Calculated properties

r²SCAN run on alpha-Cu2As2O7 (110) finished: valence band maximum below the vacuum level = 6.92 eV